Simulation summary

r2SCAN predicts that the (101̄0) surface of Ni₂Co₇ [P3̄1m, no. 162] (11.0 Å thick layer) has a work function of 4.52 eV. PBEsol gives a neutral Fe antisite on the I site in FeK₂O₆I [Fm3̄m, no. 225] (cell size N_atoms = 40) (remark: not the ground state; doubtful: the moment doesn't fit the electron count, so bands are partly filled on this k-mesh) a total spin magnetic moment of the cell of 24.39 Bohr magnetons and a highest spin moment of any atom of 3.687 Bohr magnetons. r2SCAN predicts that a neutral O interstitial in Ga₂MoNb₂ [P4/mbm, no. 127] (30-atom supercell, elemental reference states) has a formation energy E_f of -2.40 eV. r2SCAN predicts that a slab cut parallel to the (010) plane of MgBaF₄ (approximately 7 Å thick, with Cl on the outermost F sites) has an E_vac − E_VBM of 6.40 eV. HISS+SOC gives the (11-20) surface of GaAlP2 [R-3m] (5.8 Å film) an E_vac − E_CBM of 4.68 eV. HISS gives the (100) surface of IrCaB [C2/m, no. 12] (10.5 Å thick layer) a theoretical band gap of 0.00 eV. PBEsol gives Bi at the Sb position in CdSbP [C2, no. 5] (1-in-8 replacement) a theoretical highest occupied to lowest unoccupied eigenvalue gap of 0.082 eV. HSE06 gives the (112̄0) surface of PtMnGe [P6̄m2, no. 187] (6.4 Å thick layer) a work function of 4.56 eV. PET-OMAD-S (machine-learned potential) predicts that Al₂RhNb [P4/mmm, no. 123] has a ΔHf of -0.67 eV atom⁻¹. HSE06 gives Sb at the Pb position (site 2 of 4) in SnCd₂Pb₄Te₇ [Cm, no. 8] (1-in-12 replacement) a substitution energy E_sub of 1.29 eV. r2SCAN+rVV10 gives Co substituting for Ni (5-fold site) in La2PtNi3As4 [C222] (1 in 9) a DOS near EF (about ±0.4 eV) of 0.478 states/eV per atom. PBEsol predicts that ZnAl3 [C2/m] has a S-wave velocity of the polycrystalline material of 2.850 km s⁻¹ and a Debye temperature from elastic constants of 379.9 K.